DFT results

Compound  Case  Theory  Remark  E$_{2OH}$ − E$_{molecule}$ [eV]
one water molecule incorporated either molecularly or dissociatively (two OH) in amorphous GaZnO of composition Ga:Zn = 1:2  at a site beside a void where it rests at charge 0 as two hydroxyls, with O bonded to Ga at 1.90 Å, Zn at 2.03 Å, Zn at 2.44 Å, and O bonded to Zn at 1.99 Å, Zn at 2.05 Å, Zn at 2.36 Å  HISS  a learned potential made the glass; not checked against measurements, and a related check on crystals missed; one site in one model  -0.51
one water molecule incorporated either molecularly or dissociatively (two OH) in amorphous InGaO of composition In:Ga = 1:5  mean over sites beside voids  r²SCAN  a learned potential made the glass; not checked against measurements, and a related check on crystals missed  -0.41
one added water molecule (whole or as two hydroxyls) in amorphous In-Ga oxide (In:Ga = 3:1)  at a site beside a void where it rests at charge 0 as two hydroxyls, with O bonded to Ga at 2.17 Å, In at 2.21 Å, In at 2.29 Å, and O bonded to In at 2.16 Å, In at 2.19 Å, In at 2.35 Å  HISS  a learned potential made the glass; not checked against measurements, and a related check on crystals missed; one site in one model  -1.08